At the r2SCAN level, a Zn atom (bonded to 4 O; 3.49 Å from the defect) at an O vacancy holding one H (charge +1; as H on metal; the missing O was bonded to 3 In and 1 Ga; nearest metals Ga at 1.9 Å, In at 2.3 Å, In at 2.4 Å, In at 2.5 Å and In at 3.0 Å) in low-density amorphous InGaZnO$_{4}$ (5.53 g/cm³) (remark: not checked against measurements; a learned potential made the glass; without the cell's charged background, about 0.2 eV higher per unit of positive charge; with the core hole its sign may differ) shows an initial-state Zn 1s core-level binding energy shift relative to the Zn average in the defect-free film of 0.02 eV and an initial-state contribution to the Zn 1s binding energy shift, referenced to the same atom with no defect present of 0.07 eV.